OFR2 run on Ta2VMo3 (R-3m) (remark: doubtful: it includes the strain energy of another functional's geometry) finished: energy of mixing from TaV2 and TaMo2 in the Fd-3m structure = -63.77 meV/atom
hybrid DFT (HSE06) run on TaVMo (Imma) (remark: doubtful: it includes the strain energy of another functional's geometry) finished: energy of mixing from TaV2 and TaMo2 in the Fd-3m structure = -129.8 meV/atom